gaseous AlCpCl, name: chloro(cyclopentadienyl)aluminium | binary-encounter-Bethe (BEB) theory on Hartree-Fock orbitals with an ωB97M-V threshold (remark: not checked against measurements) | total electron-impact ionization cross section at 50 eV: 16.1 Å² | total electron-impact ionization cross section at 70 eV: 16.7 Å² | total electron-impact ionization cross section at 100 eV: 16.0 Å² | total electron-impact ionization cross section at 200 eV: 12.3 Å² | total electron-impact ionization cross section at 500 eV: 7.09 Å² | total electron-impact ionization cross section at 1000 eV: 4.26 Å²
gaseous WCp2H2, name: bis(cyclopentadienyl)dihydridotungsten | binary-encounter-Bethe (BEB) theory on Hartree-Fock orbitals with an ωB97M-V threshold (remark: not checked against measurements; Hartree-Fock's electronic state may differ from DFT's) | total electron-impact ionization cross section at 50 eV: 27.4 Å² | total electron-impact ionization cross section at 70 eV: 28.6 Å² | total electron-impact ionization cross section at 100 eV: 27.6 Å² | total electron-impact ionization cross section at 200 eV: 21.6 Å² | total electron-impact ionization cross section at 500 eV: 12.6 Å² | total electron-impact ionization cross section at 1000 eV: 7.59 Å²
gaseous BaH, name: barium monohydride | binary-encounter-Bethe (BEB) theory on Hartree-Fock orbitals with an ωB97M-V threshold (remark: not checked against measurements; too low, as an outer core shell is left out) | total electron-impact ionization cross section at 50 eV: 8.01 Å² | total electron-impact ionization cross section at 70 eV: 6.92 Å² | total electron-impact ionization cross section at 100 eV: 5.71 Å² | total electron-impact ionization cross section at 200 eV: 3.64 Å² | total electron-impact ionization cross section at 500 eV: 1.82 Å² | total electron-impact ionization cross section at 1000 eV: 1.03 Å²
gaseous Ru(C2Me2)(CO)4, name: (2-butyne)tetracarbonylruthenium | binary-encounter-Bethe (BEB) theory on Hartree-Fock orbitals with an ωB97M-V threshold (remark: not checked against measurements; Hartree-Fock's electronic state may differ from DFT's) | total electron-impact ionization cross section at 50 eV: 21.9 Å² | total electron-impact ionization cross section at 70 eV: 24.0 Å² | total electron-impact ionization cross section at 100 eV: 24.1 Å² | total electron-impact ionization cross section at 200 eV: 20.1 Å² | total electron-impact ionization cross section at 500 eV: 12.3 Å² | total electron-impact ionization cross section at 1000 eV: 7.60 Å²
gaseous Nb(OEt)4, name: tetraethoxoniobium | binary-encounter-Bethe (BEB) theory on Hartree-Fock orbitals with an ωB97M-V threshold (remark: not checked against measurements; Hartree-Fock's electronic state may differ from DFT's) | total electron-impact ionization cross section at 50 eV: 28.1 Å² | total electron-impact ionization cross section at 70 eV: 30.7 Å² | total electron-impact ionization cross section at 100 eV: 30.7 Å² | total electron-impact ionization cross section at 200 eV: 25.2 Å² | total electron-impact ionization cross section at 500 eV: 15.2 Å² | total electron-impact ionization cross section at 1000 eV: 9.31 Å²